crystal; symmetry; method; mean atomic volume [Å^3/atom]
La4B2CI5; C2/m; r2SCAN+rVV10; 32